{"formula": "GaN", "case": "Fe atom occupying a Ga lattice site neighboring a Ca atom occupying a Ga lattice site (FeGa–CaGa), charge +1, spin 5/2, about Cs symmetry, nucleus: Ca with 4 N at 2.20 to 2.31 Å, part of the defect, 3.2 Å from the atom with the most spin", "xc": "DD-PBE0 on HSE06 geometries", "remark": "the ground state is unsure", "⁴³Ca quadrupolar coupling constant CQ [MHz]": -3.43, "local spin population from Voronoi analysis [electrons]": 0.038}
{"formula": "monoclinic HfO2", "case": "H interstitial defect neighboring a Ca atom occupying a Hf lattice site (H_i–Ca_Hf), charge 0, spin 1/2, about C1 symmetry, nucleus: Ca with 1 H at 2.18 Å and 7 O at 2.21 to 2.48 Å, part of the defect, 2.48 Å from the atom with the most spin", "xc": "DD-PBE0 on HSE06 geometries", "remark": "this charge is never the stable one; the sign means little, as η is near 1", "⁴³Ca quadrupolar coupling constant CQ [MHz]": -1.55}
{"formula": "AlN", "case": "Ca atom occupying an Al lattice site neighboring a Ca atom occupying an Al lattice site (CaAl–CaAl), charge -1, spin 1/2, about Cs symmetry, nucleus: Ca with 4 N at 2.18 to 2.24 Å, part of the defect, 2.21 Å from the atom with the most spin", "xc": "hybrid DFT (HSE06)", "⁴³Ca quadrupolar coupling constant CQ [MHz]": -3.18, "nuclear quadrupole coupling asymmetry η": 0.77, "local spin population from Voronoi analysis [electrons]": 0.036, "atomic s spin population ρs (PAW sphere) [electrons]": 0.003, "atomic p spin population ρp (PAW sphere) [electrons]": 0.010, "atomic d spin population ρd (PAW sphere) [electrons]": 0.024}